Computed values

At the rev-vdW-DF2 level, solid La(C11H17)3 (C11H17 has SMILES CCc1c(C)c(C)[c-](C)c1C) (crystalline molecular solid, P-1 symmetry, primitive-cell Z = 2) shows an average La–C bond length of 2.919 Å, a closest approach of hydrogen atoms in different molecules of 2.12 Å, a closest approach of carbon atoms in different molecules of 3.40 Å and a closest approach of carbon and hydrogen atoms in different molecules of 2.86 Å.